According to WC, cubic perovskite CaCsF<sub>3</sub> (Pm-3m) (remark: doubtful) has a hole mass (harmonic mean over directions) of 3.457 m_e.